DFT results

When intact adsorbed pyrrole on dried amorphous SiO2, with strained, exposed Si and 1.4 free OH per nm² (coverage 0.69 per nm²) is calculated with r²SCAN on r²SCAN+rVV10 geometries (remark: one small patch, and a learned potential made the glass; the surface is metastable, as it has a lower form), the E_vac(with adsorbate) − E_vac(without adsorbate) is -0.96 eV.